DFT results

We ran HSE on BeBPS in Pmn2$_1$, orthorhombic and found that its calculated VBM–CBM gap is 2.71 eV. We ran r²SCAN on Al$_4$Sc$_2$C$_5$ in R$\bar{3}$m, rhombohedral and found that its calculated VBM–CBM gap is 0.00 eV. When Ga$_3$Co$_2$La$_3$O$_{12}$ in Ia$\bar{3}$d, cubic is calculated with r²SCAN, the calculated VBM–CBM gap is 1.85 eV. We ran HSE on NaAgIn2Se4 in R3m and found that its calculated VBM–CBM gap is 1.02 eV.